Ti2Pd2GaSb (space group Ama2), under 2.5 GPa by r²SCAN => maximum distance from Ti to its first-shell neighbors 3.087 Å, volume strain ε_V -1.763 %
ZrTi2PtSi4 (space group Pm), (001) in-plane biaxial strain of +0.8% by r²SCAN => maximum distance from Ti to its first-shell neighbors 2.810 Å, strain component in the direction normal to (001) -1.079 %